DFT results

cubic RuAl (Pm-3m, cubic) ((100) equi-biaxial tensile straining with free Poisson relaxation perpendicular to the plane) was studied in r²SCAN (remark: run without spin, though a magnetic state lies lower at the highest stress; past the first instability in r2SCAN), where its ρv² of the softest acoustic branch as q → 0 (ε_biaxial = 12%) equals 40.0 GPa and its ρv² of the softest acoustic branch as q → 0 (ε_biaxial = 14%) equals 31.2 GPa.
Within ωB97X-D3(BJ), gaseous Zr(N(CH3)2)4 is found to have a molecular dipole moment of 0.02 D.
Within r2SCAN with half a core hole, an O atom (neighbours In at 2.03 Å (which has 6 O), In at 2.06 Å (6 O), In at 2.09 Å (6 O)) in amorphous In-Ga-Zn oxide (In:Ga:Zn = 3:1:1) (defect-free, quenched sample 2, 1 eV broadening, energy scale calibrated to ZnO's measured peak) (remark: not checked against measurements; a learned potential made the glass) is found to have a cross section at the 1st of 2 maxima in the O K-edge NEXAFS spectrum of 0.78 Mb and a maximum cross-section σ_max of O K-edge absorption peak 2 of 2 of 1.18 Mb.
Within r2SCAN with semicore states, an O atom (bonded to 4 Zn at 1.87 to 1.94 Å) in a-InGaZnO4 cooled at a rate of 270 × 10¹² K/s (melt-quench model no. 5, without defects) (remark: such values missed their lab check; a learned potential made the glass) is found to have a nuclear quadrupole coupling constant C_Q of ¹⁷O of 0.66 MHz.
Within rev-vdW-DF2//r2SCAN+rVV10, atomic O adsorbed on 4H-SiC(0001), with one OH on each top Si atom (coverage 1.02 per nm², reacted: O2H (with OH from the surface, on Si)) (remark: not checked against measurements; an idealized termination; other products may be lower) is found to have a reactive adsorption energy E_ads vs. gas-phase adsorbate (more negative = stronger binding) of -1.89 eV.
Within HSE06, interstitial Ir in α-Al2O3 (R-3c) (net spin 1 μB at charge 0 and 0 μB at charge -1, in a metastable form at charge 0) (remark: one charge is never the lowest (negative U); such barriers missed their lab check, and real ones can be far lower) is found to have an Eb,n (classical, CC diagram, q = 0 before capture) of 0.64 eV, a Marcus barrier for conduction-band electron capture by the 0 charge state of 0.28 eV and an Eb (Marcus), hole capture, q = -1 of 1.84 eV.
Within detailed balance with unit sticking on RPBE//rev-vdW-DF2, Al(N(CH3)2)F2* on Al/Co-terminated CoAl(110) (remark: the same calculation in rev-vdW-DF2 missed its lab check on binding energies) is found to have a log10 of the desorption rate constant in s⁻¹ at 200 °C of 7.2, a log10 of the desorption rate constant in s⁻¹ at 300 °C of 9.1 and a log10 of the desorption rate constant in s⁻¹ at 400 °C of 10.4.
An O atom (bonded to 2 Hf at 2.02 to 2.17 Å and 1 W at 2.07 Å; 2.5 Å from the defect's centre; 1.9 Å into the orthorhombic Hf0.5Zr0.5O2 from the electrode's outer plane that the polarization points away from) at interstitial O (in the electrode's outer plane that the polarization points away from) in a stack of metal–insulator–metal stack of o-Hf0.5Zr0.5O2 and two W(001) contacts, enriched in oxygen by 6.0 atoms per nm² was studied in r2SCAN ΔSCF (remark: atoms' shifts narrowly missed their lab check; one small model of the interface; the stack has a lower, rebuilt form; the shift's zero is unsure by a few tenths of an eV), where its core-level O 1s binding-energy shift (relative to the mean line 3 to 5.5 Å from the metal in the orthorhombic Hf0.5Zr0.5O2 without the defect) equals -0.75 eV.